optB86b-vdW run on CsTaTe3 (P63/mmc) finished: formation energy = -0.62 eV per atom
DFT-r2SCAN run on AsCd₂K₂Pb (P4mm) (remark: the magnetic order is undecided) finished: net magnetic moment = 0.00 μB per atom